Computed values

Within DFT-r2SCAN, Pd1 S2 V1(11-20) surface (#187) (thickness t = 7.7 Å) is found to have a density of states within about 0.2 eV of the Fermi level of 0.644 states/eV per atom. Co1 Cu1 P2 Sr2(11-20) surface (#187) (thickness t = 3.9 Å) was studied in HSE12s (remark: doubtful: it includes the strain energy of another functional's geometry), where its surface energy equals 0.62 J/m2.